First-principles data

Compound  Symmetry  Theory  Remark  ΔH_mix relative to HfNiSn (F-43m) and TiNiSn (F-43m) [meV/atom]
intermetallic Hf3TiNi4Sn4  P-43m  SCAN  doubtful: it includes the strain energy of another functional's geometry  7.154
intermetallic HfTiNi2Sn2  P-4m2  SCAN  doubtful: it includes the strain energy of another functional's geometry  10.02